Computed values

We ran rev-vdW-DF2 on the reaction hfac* → CF2C(O)CHC(CF3)O* + F* on Al/Cu-terminated θ-CuAl2(101) (hfac: hexafluoroacetylacetonate) (remark: this method missed its lab check; the surface itself rearranges) and found that its activation energy from the adsorbed reactant is 0.25 eV.

We ran r²SCAN+rVV10//rev-vdW-DF2 on Si3H8(ads) → SiH3SiH2SiH2(ads) + H(ads) over F-precovered (12.3 per nm²) Ru/Si-terminated RuSi(110) of the CsCl type (0.97 nm² cell) (remark: the same calculation in rev-vdW-DF2 missed its lab check on clean surfaces' barriers; the surface itself rearranges; the layer rearranges into a lower form than its reference; an adsorbed state may be short-lived; it may split as it lands; the layer has a lower arrangement that the search missed; counts from the reactant's rearranged layer; may include a further rebuilding of the surface) and found that its activation energy from the adsorbed reactant is 0.45 eV.

We ran r²SCAN+rVV10//rev-vdW-DF2 on the reaction Hf(NH3)Cl* → Hf(HCl)(NH2)* on Hf/N-terminated HfN(100) (remark: the same calculation in rev-vdW-DF2 missed its lab check; the path's real top is probably higher; probably too high; only an estimate, as no saddle converged; a reactant or product has no intact minimum) and found that its activation energy from the adsorbed reactant is 1.81 eV.

When the reaction Ti(N(CH3)2)3(Cp)* → Ti(N(CH3)2)3* + (Cp)* on Si-terminated C49-TiSi2(021) (axes a < c < b) is calculated with optB88-vdW//rev-vdW-DF2 (remark: the same calculation in rev-vdW-DF2 missed its lab check; only an estimate, as no saddle converged), the activation energy from the adsorbed reactant is 0.89 eV and the Ea,app (from the gas-phase reactant) is -0.45 eV.

We ran RPBE//rev-vdW-DF2 on the reaction Rh(cyclo[CH2CH2CHCHCH2CHCHCH])(EtCp)* → Rh(EtCp)* + cyclo[CH2CH2CHCHCH2CHCHCH]* on Rh(100) (remark: a bond is so stretched that an adsorbate may be little more than its pieces; close to its periodic image, so may depend on the cell's size; the barrier may be far too high, as the path may not begin at the reactant's lowest pose; the path may not begin at the reactant's pose; DFT didn't follow the whole path; the saddle is mainly another motion than the bond's breaking) and found that its activation energy from the adsorbed reactant is 1.07 eV.

When the reaction Co(iPr-dad)2* → Co(iPr-dad)* + iPr-dad* on Si-terminated CoSi2(111) precovered with 5.4 Cl per nm² (1.49 nm² cell, iPr-dad: 1,4-diisopropyl-1,4-diazabutadiene) is calculated with r²SCAN+rVV10//rev-vdW-DF2 (remark: the same calculation in rev-vdW-DF2 missed its lab check on clean surfaces' barriers; DFT didn't follow the whole path), the activation energy from the adsorbed reactant is 1.37 eV and the Ea,app (from the gas-phase reactant) is -0.10 eV.

We ran rev-vdW-DF2 on the reaction NH3* → NH2* + H* on Ru(0001) precovered with 9.8 CO per nm² (1.02 nm² cell) (remark: this method missed its lab check on clean surfaces' barriers) and found that its activation energy from the adsorbed reactant is 1.71 eV, its ETS − E(separately adsorbed products) is 1.22 eV and its ETS(covered) − ETS(clean), both relative to the gas phase is -0.05 eV.

When surface decomposition of Al(CH3)Cl2* to Al(CH3)Cl* + Cl* on the Al termination of NiAl(100) is calculated with optB88-vdW//rev-vdW-DF2 (remark: the same calculation in rev-vdW-DF2 missed its lab check), the activation energy from the adsorbed reactant is 0.24 eV and the Ea,app (from the gas-phase reactant) is -2.40 eV.

When Pt(cyclo-CCHCHCHCH)* → Pt* + cyclo-CCHCHCHCH* on Pt(111) is calculated with RPBE//rev-vdW-DF2 (remark: an adsorbate's ring lies on the surface, and has nearly left its metal; the saddle has no imaginary mode on a rigid slab), the activation energy from the adsorbed reactant is 0.85 eV.

When the reaction CH3CH(CH3)OH* → CH3C(CH3)OH* + H* on Mo(110) precovered with 1.7 PhEt per nm² (1.75 nm² cell, PhEt: ethylbenzene) is calculated with optB88-vdW//rev-vdW-DF2 (remark: the same calculation in rev-vdW-DF2 missed its lab check on clean surfaces' barriers; the search may have missed a lower arrangement of the layer), the activation energy from the adsorbed reactant is 1.07 eV.

We ran r²SCAN+rVV10//rev-vdW-DF2 on the reaction SiClN(C(CH3)(NCH(CH3)2))(CH(CH3)2)* → iPr-amd* + SiCl* on Ni/Si-terminated NiSi(010) (axes b < a < c) (iPr-amd: N,N'-diisopropylacetamidinate) (remark: the same calculation in rev-vdW-DF2 missed its lab check; the surface itself rearranges) and found that its activation energy from the adsorbed reactant is 0.42 eV.

When Ir(CH2CHCH2)3(ads) → Ir(CH2CHCH2)2(CH2CCH2)(ads) + H(ads) on Ir(111) at a CH3C precoverage of 5.0 nm⁻² (1.61 nm² cell) is calculated with RPBE//rev-vdW-DF2 (remark: the barrier may be too low, as DFT didn't follow the whole path; the reactant is unbound in this method, so this means little), the activation energy from the adsorbed reactant is 0.56 eV.

We ran rev-vdW-DF2 on COOH(a) → CO(a) + OH(a) at the Al-terminated Ni2Al3(10-11) surface (remark: this method missed its lab check) and found that its activation energy from the adsorbed reactant is 0.59 eV.

When SiCHCH2* → CH2CH* + Si* on Al/Cu-terminated η2-CuAl(001) (axes b < c < a) is calculated with RPBE//rev-vdW-DF2, the activation energy from the adsorbed reactant is 0.53 eV.

We ran rev-vdW-DF2 on the reaction MoOI2* → MoI2* + O* on Mo/Si-terminated tetragonal MoSi2(110) (remark: this method missed its lab check) and found that its activation energy from the adsorbed reactant is 1.06 eV.

When the reaction Ti(CH3)2Cp2* → Ti(CH3)Cp2* + CH3* on Si/Ti-terminated Ti5Si3(0001) is calculated with optB88-vdW//rev-vdW-DF2 (remark: the same calculation in rev-vdW-DF2 missed its lab check; the program warned about an electronic state), the activation energy from the adsorbed reactant is 0.89 eV and the Ea,app (from the gas-phase reactant) is -0.93 eV.

We ran r²SCAN+rVV10//rev-vdW-DF2 on surface decomposition of SiBrI2* to SiBrI* + I* on the Si termination of Mo5Si3(110) (remark: the same calculation in rev-vdW-DF2 missed its lab check; the saddle is mainly another motion than the bond's breaking; further bonds break past the saddle) and found that its activation energy from the adsorbed reactant is 0.16 eV.

When the surface reaction SiHCl3* → SiCl3* + H* on silicon-terminated Mo3Si(110) precovered with 3.0 CO/nm² (1.35 nm² cell) is calculated with rev-vdW-DF2 (remark: this method missed its lab check on clean surfaces' barriers), the activation energy from the adsorbed reactant is 0.09 eV.

We ran rev-vdW-DF2 on the reaction Si2H6* → SiH3SiH2* + H* on Si-terminated IrSi(011) (axes b < a < c) precovered with 5.1 F per nm² (1.57 nm² cell) (remark: this method missed its lab check on clean surfaces' barriers; an adsorbed state may be short-lived; it may split as it lands) and found that its activation energy from the adsorbed reactant is 0.09 eV.

When the SiCl4* → SiCl3* + Cl* elementary reaction on Si-terminated TaSi2 ((10-12) facet) with an Cl precoverage of 7.9 per nm² (1.53 nm² cell) is calculated with RPBE//rev-vdW-DF2 (remark: the surface itself rearranges; the layer rearranges into a lower form than its reference; the layer has a lower arrangement that the search missed; the barrier may be too high, as the path starts above the reactants' lowest state; counts from the reactant's rearranged layer; the top may be too high, as its layer is in a higher form than the reactant's; may include a further rebuilding of the surface; DFT didn't follow the whole path; the reactant is unbound in this method, so this means little), the activation energy from the adsorbed reactant is 3.22 eV.

When the reaction CHCHC* → CCHC* + H* on Si-terminated HfSi(210) (axes b < c < a) is calculated with RPBE//rev-vdW-DF2, the activation energy from the adsorbed reactant is 1.25 eV.

We ran optB88-vdW//rev-vdW-DF2 on the dissociation of adsorbed AlI3 into adsorbed AlI2 and I on N(CH3)2-precovered Al/Sc-terminated Al3Sc(111) (4.3 N(CH3)2/nm²) (1.16 nm² cell) (remark: the same calculation in rev-vdW-DF2 missed its lab check on clean surfaces' barriers; an adsorbed state may be short-lived; the layer rearranges into a higher form than its reference, and a lower one may exist) and found that its activation energy from the adsorbed reactant is 0.68 eV.

We ran r²SCAN+rVV10//rev-vdW-DF2 on the reaction NbH3Cp2* → NbH2Cp2* + H* on Si-terminated NbSi2(10-12) precovered with 4.9 I per nm² (2.05 nm² cell) (remark: the same calculation in rev-vdW-DF2 missed its lab check on clean surfaces' barriers; the surface itself rearranges) and found that its activation energy from the adsorbed reactant is 0.79 eV.